Computed values

WC gives a two-dimensional crystal of BiSc2SbSe4Te2 (in-plane ε_xx = ε_yy = -2%) (remark: doubtful) a VBM depth below vacuum of 4.2 eV. HSEsol predicts that a sheet of Pb3GeSSe2Te (+1.5% uniaxial strain along a shortest lattice vector, other dimensions held) (remark: doubtful) has a VBM depth below vacuum of 5.1 eV. PBEsol predicts that a sheet of Cr2F3Cl3 (+2.4% uniaxial strain in its plane, at right angles to a shortest lattice vector) (remark: doubtful) has a VBM depth below vacuum of 6.2 eV. PBEsol gives a two-dimensional crystal of molybdenum(VI) oxide (in-plane ε_xx = ε_yy = -1.2%) a VBM depth below vacuum of 8.4 eV. HSE06 predicts that a two-dimensional crystal of Sn2PbBaF8 (in-plane ε_xx = ε_yy = -1.5%) has a VBM depth below vacuum of 6.8 eV. PBE0@PBE gives a two-dimensional crystal of tin(IV) sulfide a VBM depth below vacuum of 7.7 eV. PBEsol predicts that a sheet of GeSe (+1.6% uniaxial strain along a shortest lattice vector) has a VBM depth below vacuum of 4.4 eV. PBE gives a two-dimensional crystal of Sn5S9Se (remark: doubtful) a VBM depth below vacuum of 6.4 eV. r2SCAN predicts that a two-dimensional crystal of Zr2TiS6 (uniaxial strain ε_yy = +2.4%, y in-plane and ⊥ shortest lattice vector) has a VBM depth below vacuum of 6.5 eV. PBE+D4 predicts that a two-dimensional crystal of AlPN2 (in-plane ε_xx = ε_yy = +1.6%) has a VBM depth below vacuum of 5.8 eV. r2SCAN predicts that a two-dimensional crystal of GaInSe3 (remark: doubtful) has a VBM depth below vacuum of 6.5 eV. PBEsol predicts that a two-dimensional crystal of Sn2SSe3 (remark: doubtful) has a VBM depth below vacuum of 6.0 eV.